With r2SCAN+rVV10, we obtain for the etch step (*NH)2(*O)SiF + HF(g) + HF(g) → (*NH)(*O)SiF2···*NH2 + HF(g) (HF adding across the Si-N back bond, with a second HF as the proton's relay; NH in place of two of the site's O neighbours) on hydroxylated (101) surface of α-cristobalite SiO₂ with 4.9 single silanol groups nm⁻² (cell area 1.63 nm²) (remark: not checked against measurements; a better way to the gas may need less) a desorption energy (E_des) of the gas-phase product of 0.68 eV.
With RPBE//r2SCAN+rVV10, we obtain for the reaction SiH4(g) + Cl* → H* + SiH3Cl(g) (exchange with a surface group; the two bonds swap partners) at a surface Si atom on chlorine-passivated silicon (001) 2×1 surface with one buried Ge atom just under the reaction site (surface supercell of 2.36 nm²) (remark: not checked against measurements; includes a rearrangement after desorption) an E_des of the gaseous product of -1.03 eV.
Calculations on the reaction H* + H* → H2(g) (recombinative desorption; both atoms leave one Ge atom) with both atoms from the first of two neighbouring top atoms that aren't dimerised (GeH-H and GeH-H) on hydrogen-passivated silicon (001) surface with 2×1 periodicity (surface supercell of 2.36 nm²) with ωB97M-V//r2SCAN+rVV10 with a CCSD(T) cluster correction (remark: not checked against measurements; includes a rearrangement after desorption) yield an E_des of the gaseous product of -0.17 eV.